- second transition state in the aqueous cleavage of the Si-C bond of Si(OH)2F-CH2SiH3 (a cluster model of SiC or SiCO) by water (helped by ethylenediamine), 3 further explicit waters, etchant at 1 mol/L, associative path; at this point: Si-C breaks and 2 H transfers: ωB97M-V/SMD//B3LYP-D4 Si-C Wiberg bond order (bond to the leaving group) 0.17, intrinsic atomic orbital charge on the central Si 1.89 e, intrinsic atomic orbital charge on the leaving C -1.24 e
- reaction AlI3* → AlI2* + I* on Al-terminated γ-TiAl(110) precovered with 3.7 CH3CH(CH3)O per nm², 1.37 nm² cell: harmonic transition-state theory on RPBE//rev-vdW-DF2 (remark: the surface itself rearranges; the layer rearranges into a higher form than its reference, and a lower one may exist; it may split as it lands; the saddle has no imaginary mode on a rigid slab; the search may have missed a lower arrangement of the layer; the barrier may be too low, as DFT didn't follow the whole path; an earlier saddle may be higher; may be too fast, as any rise to the separated fragments isn't counted; the reactant is unbound in this method, so this means little) log10 of the forward rate constant in s⁻¹ (200 °C) 10.9, log10 of the forward rate constant in s⁻¹ (300 °C) 11.1, log10 of the forward rate constant in s⁻¹ (400 °C) 11.3
- bare Al(111), surface Al atom (bonded to 3 Al, and to O, C and W of the adsorbate; 0.9 Å above the adsorbate-free surface's top heavy atom) beside reacted W(CO)6 (split into C6O5W (on Al) and O (on Al)), coverage 0.91 per nm²: r2SCAN ΔSCF on r2SCAN+rVV10 geometries (remark: its lab check passed, but had no case like this; other products may be lower) core-level Al 2p3/2 binding energy (from the Fermi level, calibrated to one measured line) 72.96 eV, core-level Al 2p3/2 binding-energy shift (relative to the substrate's own line) 0.31 eV, initial-state part of the Al 2p3/2 shift (relative to the substrate's own line) -0.05 eV, final-state (screening) part of the Al 2p3/2 shift (relative to the substrate's own line) 0.36 eV
- the reaction Si2H6* → 2 SiH3* on Mo(321) precovered with 5.4 Si per nm², 1.11 nm² cell: harmonic transition-state theory on rev-vdW-DF2 (remark: this method missed its lab check on clean surfaces' barriers; an adsorbed state may be short-lived; the barrier may be far too high, as the top wasn't joined to the reactant; no saddle, as the path falls straight to the products; further bonds break past the saddle) log10 of the backward rate constant in s⁻¹ (300 °C, per site at unit coverages) -3.1
- wurtzite aluminium nitride, (Mg_Al–Li_Al) defect complex, charge -1, spin 1, about Cs symmetry, nucleus: Al with 4 N at 1.84 to 1.90 Å, 3.87 Å from the atom with the most spin, mean of 2 alike: HSE quadrupole coupling eQVzz/h of ²⁷Al 5.53 MHz, field-gradient asymmetry η 0.39, net spin on the atom (in its Voronoi cell) -0.002 electrons, net s spin on the atom (in its PAW sphere) -0.003 electrons, net p spin on the atom (in its PAW sphere) -0.005 electrons, net d spin on the atom (in its PAW sphere) 0.004 electrons
- an adatom of Re on free-standing monolayer 2H-MoS2: HSE most stable charge with Fermi level in mid gap 0.00 e, highest stable charge 1 e, lowest stable charge -1 e
- α-quartz germanium oxide, Hf_i migration, path: the lowest for long-range travel along one line, charge +4: HSE (remark: a rival form or path lies close; not checked against measurements) lowest principal value of the saddle's elastic dipole less the ground state's orientation average (positive if it expands the crystal) -4.2 eV, middle principal value of the saddle's elastic dipole less the ground state's orientation average (positive if it expands the crystal) 2.0 eV, highest principal value of the saddle's elastic dipole less the ground state's orientation average (positive if it expands the crystal) 6.6 eV
- CH3CH2I adsorbed on the (111) face of iridium already covered with 1.9 cyclopentadienyl ligands per square nanometer, 1.61 nm² cell: rev-vdW-DF2 (remark: this method missed its lab check on clean surfaces; the layer has a lower arrangement that the search missed; the clean surface's cell may differ in width) change in adsorption energy from the clean surface (positive if weaker) 0.24 eV
- tetragonal strontium titanium oxide in I4/mcm, Pd_Ti defect, net spin 0 μB at charge 0 and 1 μB at charge -1: HSE (remark: depends on the cell's size; may include a distortion of the host itself; such energies were too low in their lab check) vertical photoionization energy (electron release from charge -1) 2.32 eV, vertical emission energy if radiative (hole capture at charge -1) 1.04 eV
- hydroxylated α-Al2O3 substrate, (0001) face, bridging OH site density 15.3 nm⁻², reaction O-H* + O-SiH(NMe2)2* → (O)2SiH(NMe2)* + HNMe2 (later ligand exchange; following O-H* + SiH(NMe2)3 → O-SiH(NMe2)2* + HNMe2; the grafted Si is bonded to one O of the surface), 1.37 nm² cell: rev-vdW-DF2//r2SCAN+rVV10 (remark: r2SCAN+rVV10 missed its lab check on barriers; a higher saddle may lie on the way; a lower path may exist; other bonds change too; the by-product is still bonded) reverse barrier (from the adsorbed products) 0.55 eV
- neutral aqueous hydrolysis of Ge(OGeH3)2(OH)–OGeH3 (a cluster mimicking GeO2) at the Ge–O bond, 3 further explicit waters, in pure water, an alternative to the lowest path found, associative path: ωB97M-V/SMD//B3LYP-D4 (remark: this method missed its lab check) Gibbs energy barrier at 25 °C (largest rise from the reactants or any minimum reached first) 68.1 kJ/mol
- bixbyite indium sesquioxide in Ia-3, (O_i–H_i) defect complex, net spin 1 μB at charge +2 and 0 μB at charge +1, in a metastable form at charge +2: DD-r2SCAN (remark: the pair isn't bound at some charges; such values missed their lab check) effective phonon energy (charge +2, along the +2/+1 configuration coordinate) 34 meV, relaxation energy (charge +1, from the geometry of charge +2) 1.66 eV, Huang Rhys factor (charge +1, from the geometry of charge +2) 37, effective phonon energy (charge +1, along the +2/+1 configuration coordinate) 42 meV, emission width at 0 K (electron capture at charge +2) 0.55 eV